DFT results

| crystal | symmetry | functional | result |
|---|---|---|---|
| Hg3SSeTe | P3m1 | Stillinger-Weber (force field) | second-order elastic constant C44 16.40 GPa; Poisson's ratio (Hill) 0.351; vL (polycrystal) 3.005 km/s; polycrystalline transverse sound velocity 1.440 km/s; Debye temperature derived from elastic moduli 157.4 K |
| In2GaSbAs2 | I-4m2 | PET-MAD-S 1.6 (machine-learned potential) | second-order elastic constant C44 35.17 GPa; Poisson's ratio (Hill) 0.281; theoretical Vickers hardness (Hv, empirical model) 4.090 GPa; vL (polycrystal) 4.002 km/s; polycrystalline transverse sound velocity 2.209 km/s; Debye temperature derived from elastic moduli 240.0 K |